{"formula": "Ba4Fe4O11", "sg": "P1, No. 1", "xc": "r2SCAN+U", "heat of formation [eV per atom]": -2.27}
{"formula": "HfZrTiNi2Pd2As4", "sg": "Pm, No. 6", "xc": "r²SCAN", "computed band gap with SOC [eV]": 0.00}